Computed values

## ordered SnSe0.5Te0.5 in No. 31
LDA results
remark: doubtful: it includes the strain energy of another functional's geometry
ΔEf: -0.30 eV/atom

## AgScTe2 in No. 156
MS-PBEl results
ΔEf: -0.82 eV/atom

## AuFe2Y3 in No. 123
r2SCAN results
remark: doubtful: it includes the strain energy of another functional's geometry
ΔEf: -0.16 eV/atom

## URhP2 in P4/nmm
HSE06 results
remark: doubtful: it includes the strain energy of another functional's geometry
ΔEf: -1.00 eV/atom

## V2Cr2C3 in C2/m
PET-OMat-S (machine-learned potential) results
ΔEf: -0.34 eV/atom

## Tl2ScYSe4 in No. 10
PET-OMAD-S (machine-learned potential) results
ΔEf: -1.30 eV/atom

## MnFePt4Ga2 in P4/mmm
LDA results
ΔEf: -0.40 eV/atom

## Ru4Fe2NiAl7 in C2/m
MS-B86bl results
remark: doubtful: it includes the strain energy of another functional's geometry
ΔEf: -0.62 eV/atom

## PbBi2ZrO6 in R3
HSE06 results
ΔEf: -1.79 eV/atom

## BaSnO3 in R-3m
r2SCAN results
ΔEf: -2.35 eV/atom

## Ag2ZnSnS4 in P-42m, P-42m order with 33% unlike pairs
PET-OMat-S (machine-learned potential) results
ΔEf: -0.23 eV/atom

## Rh2MgCaSi2 in No. 164
mBEEF results
remark: doubtful: it includes the strain energy of another functional's geometry
ΔEf: -0.76 eV/atom

## TaRuCo2 in I4/mmm
LDA results
remark: doubtful: it includes the strain energy of another functional's geometry
ΔEf: -0.20 eV/atom

## Bi2PtLa2 in No. 194
r2SCAN results
ΔEf: -1.17 eV/atom

## PdPt2PTe in P21/m
rMS-RPBEl results
ΔEf: -0.30 eV/atom

## In6CuSb2 in No. 189, P-62m order with 42% unlike pairs
BEEF-vdW results
remark: doubtful: it includes the strain energy of another functional's geometry
ΔEf: 0.09 eV/atom

## AuAlB4 in No. 191
PBEsol results
ΔEf: 0.24 eV/atom

## VZr3S3Se5 in No. 156
rev-vdW-DF2 results
ΔEf: -1.12 eV/atom

## Ag2TeS in Cmc21
PBEsol results
ΔEf: 0.01 eV/atom

## AlFeCo in No. 107
RPA@PBEsol results
remark: doubtful: it includes the strain energy of another functional's geometry
ΔEf: -0.22 eV/atom

## Bi2Te3 (dibismuth tritelluride) in No. 42
PET-OMAD-S (machine-learned potential) results
remark: doubtful: it includes the strain energy of another functional's geometry
ΔEf: -0.20 eV/atom
expt.: Bi2Te3 (hexagonal, R-3m): formation enthalpy = -78.7 kJ/mol (298 K)

## Bi2Au2Sn in P3m1
MACE-MPA-0 (machine-learned potential) results
remark: doubtful: it relaxed to a cell whose proportions differ from the given one's by over 8%
ΔEf: -0.01 eV/atom

## Fe17La2 in No. 166
r2SCAN results
remark: doubtful: it includes the strain energy of another functional's geometry
ΔEf: 0.15 eV/atom

## MoW2Se2Te4 in No. 156
r²SCAN+rVV10 results
ΔEf: -0.27 eV/atom